Calculated properties

1. NaCd₂InSe₃S (space group Cm): r²SCANh calculated electronic band gap 2.1 eV
2. LaYPdZn (space group Amm2): DFT (PBEsol) average DOS within approximately ±0.2 eV of the Fermi level 1.018 states/eV per atom, mean Fermi velocity ⟨vF⟩ 2.649 10⁵ m/s, modulus of rigidity (Hill average) 16.29 GPa, Young's modulus E in the Hill approximation 45.15 GPa, isotropically averaged Drude plasma energy 3.352 eV, directionally averaged resistivity–mean free path product 15.06 10⁻¹⁶ Ω m²
3. LaTiCu₂Ga (space group I4̄m2): r2SCAN meta-GGA cell volume per atom 19 Å^3/atom
4. V₃GaO₈ (space group Cm): HSE06 hybrid DFT cell volume per atom 11 Å^3/atom
5. MoN (space group P6₃/mmc): HISS lowest zone-centre optic mode frequency (negative when imaginary) 130.8 cm^-1
6. VRuCu₂ (space group P4/mmm): HISS cell volume per atom 12 Å^3/atom
7. α′-Ag₃In (space group Pm3̄m), +3.38% shear deformation between [001] and [110]: DFT (PBEsol) lowest zone-centre optic mode frequency (negative when imaginary) 95.44 cm^-1
8. PbSi₃C₃Sn (space group Pm): AM05 cell volume per atom 16 Å^3/atom